DFT results

Formula, Symmetry, Case, Method, Remark, Result
ZrSi2 (zirconium disilicide), No. 63, "P substituting for Si (P(Si)), Si 4c site with nearest-neighbor Si at 2.60 Å", RPBE, not checked against measurements, "formation energy relative to that of P's most stable site (extreme Zr-rich limit, where a native defect costs no energy) 0.03 eV; formation energy relative to that of P's most stable site (extreme Si-rich limit, where a native defect costs no energy) 0.04 eV; formation energy relative to that of P's most stable site (chemical potentials midway between their two extremes) 0.03 eV"
TiSi2 (titanium disilicide), No. 70, "P interstitial (P(i)), a < b < c", r2SCAN, not checked against measurements; a host atom left its site as it relaxed, "formation energy relative to that of P's most stable site (extreme Ti-rich limit, where a native defect costs no energy) 3.32 eV; formation energy relative to that of P's most stable site (extreme Si-rich limit, where a native defect costs no energy) 1.49 eV; formation energy relative to that of P's most stable site (chemical potentials midway between their two extremes) 2.41 eV"
RuAl (ruthenium monoaluminide), No. 221, P substituting for Ru (P(Ru)), RPBE, not checked against measurements, "formation energy relative to that of P's most stable site (extreme Ru-rich limit, where a native defect costs no energy) 3.12 eV; formation energy relative to that of P's most stable site (extreme Al-rich limit, where a native defect costs no energy) 1.04 eV; formation energy relative to that of P's most stable site (chemical potentials midway between their two extremes) 2.08 eV"